PBEsol ΔSCF on r2SCAN+rVV10 geometries predicts that a surface Rh atom (bonded to 9 Rh, and to C of the adsorbate; 0.1 Å above the adsorbate-free surface's top heavy atom; one of 3 alike) beside intact adsorbed CO on bare Rh(111) (coverage 1.01 per nm²) has a Rh 3d5/2 binding energy (referenced to the Fermi level, calibrated to one measured line) of 306.87 eV and a XPS chemical shift of Rh 3d5/2 from the substrate component of -0.35 eV.